Computed values

| compound | space group | case | method | remark | result | experiment |
|---|---|---|---|---|---|---|
| cuprite (Cu2O) | - | ε_[110] = +3%, uniaxial | DFT-r2SCAN | - | calculated density 6.205 g cm⁻³; average distance from each atom to its closest neighbor 1.840 Å; distance from copper to the closest atom in its first coordination shell 1.838 Å; longest Cu–X distance (X = first-shell neighbor) 1.843 Å; avg. transverse strain εT -1.435 % | unstrained Cu2O (cuprite, Pn-3m): density 6106 kg/m³, or 6.106 g/cm³ |
| SrMgZn2 | #38 | - | r2SCAN+SOC | - | V/N 25 Å³/atom | - |
| SnSiSSe3 | #156 | - | BEEF-vdW | - | hole effective mass (harmonic mean over directions) 0.486 m₀ | - |
| ScSbSe3 | #11 | - | rVV10 | - | bulk modulus B0 34 GPa | - |
| Ba2RhTaO6 | #225 | - | DFT-HSE06 | - | calculated E_gap 3.1 eV | - |
| Ca6ZrSe8 | #225 | at p = 4 GPa | PBEsol0 | - | calculated smallest valence-to-conduction band gap at the same k-point 2.931 eV | - |
| Sn2O3 | #12 | -2% equibiaxial strain in (001) | HSE06+D3(BJ) | without LO-TO splitting | highest optical phonon frequency at Γ 709 cm^-1 | - |
| SbCl2Br | #1 | - | DFT (LDA) | - | V/N 29 Å³/atom | - |
| MgCu2SiS2Se2 | C2 | - | optB88-vdW | - | ΔHf -0.7 eV/atom | - |
| InAlWO6 | #163 | - | r2SCAN+D3(BJ) | - | lowest optical phonon frequency at Γ (imaginary shown as negative) 106.2 cm^-1; mean electronic dielectric constant ε∞ 4.594; orientationally averaged refractive index in the long-wavelength limit 2.143; linear birefringence (e-ray index minus o-ray index) -0.110 | - |
| cristobalite-type AlPO4 | I-4 | -2% biaxial strain in the (001) plane | B1WC | - | calculated E_gap 7.6 eV | unstrained AlPO4 (phase not stated): optical gap 8.1 eV |
| Ba3Zn2As4 | #12 | at the lattice parameters of Ba3Zn2P4 | PBEsol+D3(BJ) | - | density of states N(E) averaged over approximately EF ± 0.2 eV 0.096 states/eV per atom | - |
| VNbC2 | #187 | - | MACE-MPA-0 (machine-learned potential) | - | bulk modulus B0 207 GPa | - |
| Tl2H2TeSe | P-1 | - | r2SCAN+D3(BJ) | - | calculated E_gap 0.7 eV | - |
| NiPd3Si8 | #221 | - | DFT-HSE06 | - | ΔHf -0.2 eV/atom | - |
| CaLaMg4As4 | C2/m | - | optPBE-vdW | - | V/N 24 Å³/atom | - |
| HfZrCGe | P-6m2 | - | rev-vdW-DF2 | - | calculated E_gap 0.0 eV | - |
| InGa2Al3Sb6 | P3m1 | - | DFT-HSE06 | - | calculated smallest valence-to-conduction band gap at the same k-point 0.622 eV; hole effective mass (harmonic mean over directions) 0.178 m₀ | - |
| AgCu2AsSe4 | Pmn21 | - | DFT-PBEsol | - | ΔHf -0.1 eV/atom | - |
| GeSn2S2Se4 | #156 | at the lattice parameters of NbSn2S2Se4 | r2SCAN+rVV10 | - | lowest optical phonon frequency at Γ (imaginary shown as negative) 19.94 cm^-1 | - |
| AuPbBi | #156 | at the lattice parameters of AuSnBi | WC | - | density of states N(E) averaged over approximately EF ± 0.2 eV 0.471 states/eV per atom; mean Fermi velocity ⟨vF⟩ 10.87 10⁵ m/s | - |
| Ba2AuCuAl6 | #166 | - | DFT-PBEsol | - | lowest optical phonon frequency at Γ (imaginary shown as negative) -40.36 cm^-1 | - |
| MgAl2TiO6 | #146 | ε_[0001] = -2.4%, uniaxial | DFT-PBEsol | - | V/N 9 Å³/atom | - |
| AgCd2GaSe4 | #121 | - | DFT-r2SCAN | - | average electron effective mass 0.09 m₀ | - |
| Y2SiAlC | P4/mmm | - | DFT-HSE06 | - | lowest optical phonon frequency at Γ (imaginary shown as negative) 93.62 cm^-1 | - |
| CoSnCl4F2 | #2 | - | LDA+U | - | largest single-site spin moment (m_max) 2.592 μB | - |
| Ga2SeS | #160 | +2% equibiaxial strain in (0001) | DFT (LDA) | - | calculated E_gap 0.7 eV | - |
| Ta2AlCo5 | #21 | - | optB86b-vdW | doubtful: it includes the strain energy of another functional's geometry | excess enthalpy over a mechanical mixture of I4/mmm TaAl3 and I4/mmm TaCo3 -43.24 meV/atom | - |
| NbMo2Si6 | #21 | +1% equibiaxial strain in (001) | DFT (LDA) | - | density of states N(E) averaged over approximately EF ± 0.2 eV 0.286 states/eV per atom | - |
| FeC2 | #65 | at the lattice parameters of FeB2 | DFT-HSE06 | - | net magnetization 0.7 Bohr magnetons per atom | - |
| Co2AlSi | #225 | +1.6% equibiaxial strain in (110) | DFT (LDA) | - | V/N 11 Å³/atom | - |
| NiPdAu2Sn8 | I4/mmm | - | MACE-MPA-0 (machine-learned potential) | - | ΔHf -0.2 eV/atom | - |